Computed values

crystal & symmetry & case & theory & remark & excess energy per unit surface area vs. the bulk and free H2 molecules [J m-2] \\
\hline
R8 Ge & - & (11-20) face, 6.2 Å film, hydrogen-capped & GGA-PBE & doubtful: it includes the strain energy of another functional's geometry & 0.513 \\
diamond (C) & - & (111) face, 10.3 Å film, hydrogen-capped & GGA-PBE & - & -0.971 \\
orthorhombic Si3Ge & #44 & (010) face, 19.3 Å film, hydrogen-capped & LDA & doubtful: it includes the strain energy of another functional's geometry & 0.102 \\
trigonal Ge5Si & #156 & (11-20) face, 8.1 Å film, hydrogen-capped & PET-OMat-S (machine-learned potential) & - & 0.214 \\
Si3Ge2Sn & P3m1 & (11-20) surface, 6.0 Å film, hydrogen-capped & PET-OMAD-S (machine-learned potential) & - & 0.195 \\
orthorhombic SnGeSi & #44 & (100) face, 4.1 Å film, hydrogen-capped & GGA-PBEsol & - & 0.304 \\
diamond cubic Si & Fd-3m & (001) surface, 8.2 Å film, hydrogen-capped & PET-OMat-S (machine-learned potential) & - & 0.386 \\
zinc-blende SiGe & - & (110) face, 6.0 Å film, hydrogen-capped & r²SCAN & doubtful: it includes the strain energy of another functional's geometry & 0.227 \\
orthorhombic SnSi2Ge3 & #44 & (010) face, 18.2 Å film, hydrogen-capped & GGA-PBE & doubtful: it includes the strain energy of another functional's geometry & 0.244 \\
trigonal SnSi3 & #156 & (11-20) face, 8.0 Å film, hydrogen-capped & r²SCAN & - & 0.101 \\
SnGe & R-3m & (0001) surface, 21.5 Å film, hydrogen-capped & GGA-PBEsol & doubtful: it includes the strain energy of another functional's geometry & 0.409 \\
alpha-Sn & #227 & (111) face, 15.1 Å film, hydrogen-capped & GGA-PBE & doubtful: it includes the strain energy of another functional's geometry & 0.335 \\
zinc-blende SnC & #216 & (110) face, 5.3 Å film, hydrogen-capped & PET-MAD-S 1.6 (machine-learned potential) & - & -0.091 \\
orthorhombic SnGeSi4 & #44 & (010) face, 8.1 Å film, hydrogen-capped & PW91 & doubtful: it includes the strain energy of another functional's geometry & 0.071 \\
wurtzite SiC & - & (10-10) face, 5.3 Å film, hydrogen-capped & GGA-PBE & doubtful: it includes the strain energy of another functional's geometry & -0.030 \\
monoclinic SnGe5 & #12 & (100) face, 12.5 Å film, hydrogen-capped & SevenNet-0 (machine-learned potential) & - & 0.046 \\